Crystal	System	Method	Remark	Energy of removal at the most favourable site found, using surface ligands where any are needed [eV]
Cl-saturated Si(111) (one Cl bonded to each top Si atom) after 10.4 Cl per nm² has been adsorbed	removal of one surface atom as SiCl4(g), surface unit cell of 1.15 nm²	RPBE//r2SCAN+rVV10	not checked against measurements; a rebuilt layer, which a real surface needn't reach; an upper bound	2.22
F-covered Cu(110) at a coverage of 22.3 F atoms/nm², starting from the clean surface	removal of one surface atom as Cu(g), surface unit cell of 0.72 nm²	RPBE//r2SCAN+rVV10	not checked against measurements; a rebuilt layer, which a real surface needn't reach; an upper bound	3.01
initially unpassivated NiAl(110) with hydrogen adsorbed to an areal density of 26.0 atoms/nm²	removal of one surface atom as Ni(g), surface unit cell of 0.92 nm²	RPBE//r2SCAN+rVV10	not checked against measurements; a rebuilt layer, which a real surface needn't reach; an upper bound	4.71
chlorine-modified NiSi(010) (initially bare, 14.2 adsorbed Cl/nm², Pnma indexing with b as the smallest lattice constant)	removal of one surface atom as NiCl2(g), surface unit cell of 1.13 nm²	r2SCAN+rVV10	not checked against measurements; a rebuilt layer, which a real surface needn't reach; an upper bound; the starting surface has a lower form	3.05
hydroxylated wurtzite ZnO(0001) with 5.6 nm⁻² bridging OH, dosed to an adsorbed HF coverage of 1.8 nm⁻²	removal of one surface atom as H2O(g), surface unit cell of 1.08 nm²	rev-vdW-DF2//r2SCAN+rVV10	not checked against measurements; a rebuilt layer, which a real surface needn't reach; an upper bound; the polar slab has an unscreened field	1.20
(111) surface of cubic bixbyite In2O3, initially clean, following adsorption of 3.4 HF nm⁻²	removal of one surface atom as H2O(g), surface unit cell of 1.78 nm²	rev-vdW-DF2//r2SCAN+rVV10	not checked against measurements; a rebuilt layer, which a real surface needn't reach; an upper bound	1.14
Si0.5Ge0.5(100), with OH on each dimer's Si and H on its Ge, on alternate sides of the row, after replacing 1.6 OH per nm² by Cl	removal of one surface atom as SiCl(g), surface unit cell of 1.23 nm²	RPBE//r2SCAN+rVV10	not checked against measurements; an upper bound; one random arrangement of the alloy	4.95
O-covered Al(111) at a coverage of 7.3 O atoms/nm², starting from the clean surface	removal of one surface atom as AlO(g), surface unit cell of 0.83 nm²	rev-vdW-DF2//r2SCAN+rVV10	not checked against measurements; an upper bound	6.02
initially bare Mo(110), after adsorbing 14.3 N per nm²	removal of one surface atom as Mo(g), 0.84 nm² cell	RPBE//r2SCAN+rVV10	not checked against measurements; a rebuilt layer, which a real surface needn't reach; an upper bound	5.84
initially bare InP(110), after adsorbing 10.9 Cl per nm²	removal of one surface atom as InCl2(g), 1.47 nm² cell	rev-vdW-DF2//r2SCAN+rVV10	not checked against measurements; a rebuilt layer, which a real surface needn't reach; an upper bound	2.82
OH-terminated α-quartz SiO2(0001) (9.7 geminal OH per nm²) after uptake of 5.6 HCl per nm²	removal of one surface atom as SiCl4(g), surface unit cell of 1.44 nm²	r2SCAN+rVV10	not checked against measurements; an upper bound	3.53
AlN(10-10), with one NH2 on each top Al and one H on each top N, after adsorbing 4.3 HCl per nm²	removal of one surface atom as NH3(g), 0.93 nm² cell	HSE06//r2SCAN+rVV10	not checked against measurements; an upper bound	0.68
Cl-covered Ge(100) at 12.5 Cl atoms/nm², starting from the clean p(2×2) buckled-dimer surface	removal of one surface atom as GeCl2(g), surface unit cell of 1.28 nm²	rev-vdW-DF2//r2SCAN+rVV10	not checked against measurements; a rebuilt layer, which a real surface needn't reach; an upper bound	1.35
(0001) surface of fluorinated α-Al2O3, 15.3 bridging fluorine atoms per nm², with a further 5.8 HF per nm² adsorbed	removal of one surface atom as H2O(g), surface unit cell of 1.37 nm²	r2SCAN+rVV10	not checked against measurements; a rebuilt layer, which a real surface needn't reach; an upper bound	1.55
β-phase Si3N4(0001) with 6.0 nm⁻² NH2 and 6.0 nm⁻² NH, with 6.0 nm⁻² NH2 exchanged for F	removal of one surface atom as SiF4(g), surface unit cell of 1.50 nm²	rev-vdW-DF2//r2SCAN+rVV10	not checked against measurements; an upper bound	8.10
N-covered Ru(0001) at a coverage of 7.9 N atoms/nm², starting from the clean surface	removal of one surface atom as Ru(g), surface unit cell of 0.76 nm²	r2SCAN+rVV10	not checked against measurements; an upper bound	8.70
rearranged bare monoclinic HfO2(001) after replacement of 5.7 O/nm² with 2 Cl each	removal of one surface atom as HfCl4(g), surface unit cell of 1.05 nm²	rev-vdW-DF2//r2SCAN+rVV10	not checked against measurements; a rebuilt layer, which a real surface needn't reach; an upper bound	2.55
fluorinated rutile SnO2(110) slab (initially 4.7 terminal F nm⁻² and 4.7 μ-F nm⁻²) with 0.8 O nm⁻² exchanged for 2 F each	removal of one surface atom as SnF4(g), surface unit cell of 1.29 nm²	rev-vdW-DF2//r2SCAN+rVV10	not checked against measurements; a rebuilt layer, which a real surface needn't reach; an upper bound; sensitive to the slab's thickness	5.19
chlorine-modified amorphous InGaZnO4 (bare starting surface, 7.7 substitutions/nm², each replacing one O with 2 Cl)	removal of one surface atom as GaCl3(g), surface unit cell of 1.16 nm²	r2SCAN+rVV10	not checked against measurements; a rebuilt layer, which a real surface needn't reach; an upper bound; one patch of a glass that a learned potential made	1.54
initially unpassivated TiN(100) with bromine adsorbed to an areal density of 16.8 atoms/nm²	removal of one surface atom as TiBr4(g), surface unit cell of 0.71 nm²	rev-vdW-DF2//r2SCAN+rVV10	not checked against measurements; a rebuilt layer, which a real surface needn't reach; an upper bound; the slab may be too thin	1.48